Computed values

PBEsol run on Cd5HgS3Se3 (Cm) finished: average volume per atom = 27 Å3/atom
r2SCAN run on HgAlO2 (R-3m) finished: density = 9.268 g/cm3, average distance from each atom to its closest neighbor = 2.145 angstrom, lattice parameter a = 2.882 angstrom, cell parameter along the c axis = 19.40 angstrom, mean distance d_avg of the 12 nearest atoms from the Hg site = 2.850 angstrom
SCAN run on Fe6PtNi (P4/mmm), +1.5% [110] uniaxial strain finished: calculated band-gap energy = 0.0 eV
LDA run on Cd2AsI (P3m1) finished: average volume per atom = 31 Å3/atom